Au₂AgGa in P4/mmm (constrained to the Pd₂AgGa lattice) was studied in r²SCAN+rVV10, where its basal-plane ρλ equals 8.202 10⁻¹⁶ Ω m² and its product of resistivity and electron mean free path along the c direction equals 9.677 10⁻¹⁶ Ω m². Within r²SCAN, TiMo₃ in P4/mmm is found to have a basal-plane ρλ of 6.550 10⁻¹⁶ Ω m², a product of resistivity and electron mean free path along the c direction of 6.224 10⁻¹⁶ Ω m² and an energy difference ΔE with respect to the Immm phase of 42.09 meV per atom. Within GGA-PBEsol, Hf4ZnP in I422 is found to have a basal-plane ρλ of 14.41 10⁻¹⁶ Ω m², a product of resistivity and electron mean free path along the c direction of 12.34 10⁻¹⁶ Ω m², a Hill-averaged Poisson ratio of 0.269, a longitudinal sound velocity vl (polycrystalline) of 4.410 km s⁻¹, an aggregate shear-wave velocity VS of 2.480 km s⁻¹ and a Debye temperature derived from elastic moduli of 313.5 K. Within GGA-PBEsol, Ta₂CN in P3m1 is found to have a basal-plane ρλ of 13.05 10⁻¹⁶ Ω m² and a product of resistivity and electron mean free path along the c direction of 8.501 10⁻¹⁶ Ω m². ZrAgIn₂ in P4/mmm was studied in r²SCAN, where its basal-plane ρλ equals 19.53 10⁻¹⁶ Ω m² and its product of resistivity and electron mean free path along the c direction equals 14.14 10⁻¹⁶ Ω m². Within GGA-PBEsol, LuZr₄ in I4/m is found to have a basal-plane ρλ of 8.544 10⁻¹⁶ Ω m², a product of resistivity and electron mean free path along the c direction of 8.158 10⁻¹⁶ Ω m², a Hill-averaged Poisson ratio of 0.328, a longitudinal sound velocity vl (polycrystalline) of 4.035 km s⁻¹, an aggregate shear-wave velocity VS of 2.042 km s⁻¹ and a Debye temperature derived from elastic moduli of 239.7 K. Y₂Cu₂Te in P6̄m2 was studied in GGA-PBEsol, where its basal-plane ρλ equals 14.80 10⁻¹⁶ Ω m², its product of resistivity and electron mean free path along the c direction equals 35.56 10⁻¹⁶ Ω m², its Hill-averaged Poisson ratio equals 0.370, its longitudinal sound velocity vl (polycrystalline) equals 4.100 km s⁻¹, its aggregate shear-wave velocity VS equals 1.863 km s⁻¹ and its Debye temperature derived from elastic moduli equals 221.9 K. Ta5Rh in P4/mmm was studied in GGA-PBEsol, where its basal-plane ρλ equals 7.057 10⁻¹⁶ Ω m², its product of resistivity and electron mean free path along the c direction equals 16.92 10⁻¹⁶ Ω m², its Hill-averaged Poisson ratio equals 0.366, its longitudinal sound velocity vl (polycrystalline) equals 4.367 km s⁻¹, its aggregate shear-wave velocity VS equals 2.009 km s⁻¹ and its Debye temperature derived from elastic moduli equals 262.5 K. HfS in P63/mmc was studied in r²SCAN, where its basal-plane ρλ equals 19.93 10⁻¹⁶ Ω m² and its product of resistivity and electron mean free path along the c direction equals 23.33 10⁻¹⁶ Ω m². AgCu2Sn in I-4m2 (on the lattice of AgCu2Al) was studied in GGA-PBEsol, where its basal-plane ρλ equals 9.610 10⁻¹⁶ Ω m² and its product of resistivity and electron mean free path along the c direction equals 9.509 10⁻¹⁶ Ω m². PtNi₃Si₂ in P4mm was studied in GGA-PBEsol, where its basal-plane ρλ equals 22.33 10⁻¹⁶ Ω m², its product of resistivity and electron mean free path along the c direction equals 34.32 10⁻¹⁶ Ω m², its Hill-averaged Poisson ratio equals 0.367, its longitudinal sound velocity vl (polycrystalline) equals 5.564 km s⁻¹, its aggregate shear-wave velocity VS equals 2.551 km s⁻¹ and its Debye temperature derived from elastic moduli equals 374.8 K. Within GGA-PBEsol, CoNiGe₂Si₂ in R3̄m is found to have a basal-plane ρλ of 15.33 10⁻¹⁶ Ω m², a product of resistivity and electron mean free path along the c direction of 17.76 10⁻¹⁶ Ω m², a Hill-averaged Poisson ratio of 0.319, a longitudinal sound velocity vl (polycrystalline) of 6.062 km s⁻¹, an aggregate shear-wave velocity VS of 3.126 km s⁻¹ and a Debye temperature derived from elastic moduli of 435.4 K. Pt₂CuGa in P4/mmm was studied in GGA-PBEsol, where its basal-plane ρλ equals 24.59 10⁻¹⁶ Ω m² and its product of resistivity and electron mean free path along the c direction equals 17.21 10⁻¹⁶ Ω m². NbAuAl in P-6m2 (on the lattice of HfAuAl) was studied in GAM, where its basal-plane ρλ equals 17.86 10⁻¹⁶ Ω m² and its product of resistivity and electron mean free path along the c direction equals 18.59 10⁻¹⁶ Ω m². Within r²SCAN+rVV10, RuNiCu in I4mm is found to have a basal-plane ρλ of 5.388 10⁻¹⁶ Ω m² and a product of resistivity and electron mean free path along the c direction of 8.736 10⁻¹⁶ Ω m². SiAs in I4mm was studied in GAM, where its basal-plane ρλ equals 8.159 10⁻¹⁶ Ω m² and its product of resistivity and electron mean free path along the c direction equals 78.93 10⁻¹⁶ Ω m². Ti₂TaSn in P4/mmm was studied in r²SCAN, where its basal-plane ρλ equals 14.55 10⁻¹⁶ Ω m² and its product of resistivity and electron mean free path along the c direction equals 12.76 10⁻¹⁶ Ω m². Cu2AsTe in P-6m2 (on the lattice of Pd2AsTe) was studied in r²SCAN, where its basal-plane ρλ equals 10.40 10⁻¹⁶ Ω m² and its product of resistivity and electron mean free path along the c direction equals 6.644 10⁻¹⁶ Ω m². Within r²SCAN, ScCu2 in P6/mmm is found to have a basal-plane ρλ of 7.519 10⁻¹⁶ Ω m² and a product of resistivity and electron mean free path along the c direction of 15.05 10⁻¹⁶ Ω m². Within r²SCAN, Pt2CuAu in I4/mmm (on the lattice of Pt2CuZn) is found to have a basal-plane ρλ of 7.336 10⁻¹⁶ Ω m² and a product of resistivity and electron mean free path along the c direction of 7.399 10⁻¹⁶ Ω m². Within r²SCAN, CuZr₂N in R3m is found to have a basal-plane ρλ of 22.74 10⁻¹⁶ Ω m² and a product of resistivity and electron mean free path along the c direction of 33.81 10⁻¹⁶ Ω m². Within GGA-PBEsol, Ta₃In in P4/mmm ([001] axis strained uniaxially by +1.6%) is found to have a basal-plane ρλ of 13.68 10⁻¹⁶ Ω m², a product of resistivity and electron mean free path along the c direction of 32.51 10⁻¹⁶ Ω m², a strain energy of 1.825 meV per atom and a uniaxial stress σ (positive in tension) of 2.085 GPa. Within GGA-PBEsol, nickel disilicide in Fm3̄m ((111) biaxial strain, ε = +1.2%) is found to have a basal-plane ρλ of 12.08 10⁻¹⁶ Ω m², a product of resistivity and electron mean free path along the c direction of 13.89 10⁻¹⁶ Ω m², a strain energy of 3.098 meV per atom and a mean in-plane stress σ∥ (positive = tensile) of 3.161 GPa. V2CuSi in P4/mmm was studied in GGA-PBEsol, where its basal-plane ρλ equals 8.993 10⁻¹⁶ Ω m² and its Hill-averaged Poisson ratio equals 0.382. YNi₂Zn in R3̄m was studied in r²SCAN, where its basal-plane ρλ equals 9.062 10⁻¹⁶ Ω m² and its product of resistivity and electron mean free path along the c direction equals 21.27 10⁻¹⁶ Ω m². La2AsSe in P4/mmm was studied in r²SCAN, where its basal-plane ρλ equals 20.82 10⁻¹⁶ Ω m² and its product of resistivity and electron mean free path along the c direction equals 20.97 10⁻¹⁶ Ω m². tricopper antimonide in I4/mmm was studied in r²SCAN, where its basal-plane ρλ equals 8.159 10⁻¹⁶ Ω m² and its product of resistivity and electron mean free path along the c direction equals 8.192 10⁻¹⁶ Ω m². AuPt₃ in I4/mmm was studied in GGA-PBEsol, where its basal-plane ρλ equals 6.369 10⁻¹⁶ Ω m² and its product of resistivity and electron mean free path along the c direction equals 6.553 10⁻¹⁶ Ω m². Within r²SCAN, IrRh₃ in I4/mmm is found to have a basal-plane ρλ of 4.004 10⁻¹⁶ Ω m² and a product of resistivity and electron mean free path along the c direction of 4.355 10⁻¹⁶ Ω m². Within r²SCAN, YZrIn in I4mm is found to have a basal-plane ρλ of 13.56 10⁻¹⁶ Ω m² and a product of resistivity and electron mean free path along the c direction of 31.65 10⁻¹⁶ Ω m². Within r²SCAN, LaPdGaZn in R3m is found to have a basal-plane ρλ of 10.23 10⁻¹⁶ Ω m² and a product of resistivity and electron mean free path along the c direction of 20.32 10⁻¹⁶ Ω m². KPd₂P₂ in I4/mmm was studied in GGA-PBEsol, where its basal-plane ρλ equals 8.907 10⁻¹⁶ Ω m², its product of resistivity and electron mean free path along the c direction equals 166.2 10⁻¹⁶ Ω m², its Hill-averaged Poisson ratio equals 0.227, its longitudinal sound velocity vl (polycrystalline) equals 3.551 km s⁻¹, its aggregate shear-wave velocity VS equals 2.109 km s⁻¹ and its Debye temperature derived from elastic moduli equals 253.6 K.